Calculated properties

compound; space group; system; theory; remark; result
Mg3La4Ag; P4/mmm, tetragonal; neutral La self-interstitial (La(i)), simulation box of 32 atoms; HISS; -; density of states within about 0.4 eV of the Fermi level 0.720 states/eV per atom
CdZnTe2; R3m, rhombohedral; neutral Te vacancy defect (VTe) (site 5 of 8), pure-element reservoirs, 48-atom supercell; MS0; doubtful: it includes the strain energy of another functional's geometry; defect formation energy 2.33 eV
InSb-IV; Cmcm; Li substituting for In (site 1 of 2), 1 in 12; hybrid DFT (HSE06); -; density of states within about 0.4 eV of the Fermi level 0.296 states/eV per atom
Mg2Pt5P2; P4/mmm; -; DFT (r2SCAN); -; "elastic constant C33 285.2 GPa; elastic constant C44 67.68 GPa; Poisson's ratio (Hill average) 0.361; longitudinal speed of sound in a polycrystal 4.392 km/s; transverse speed of sound in a polycrystal 2.051 km/s; elastic Debye temperature 276.3 K"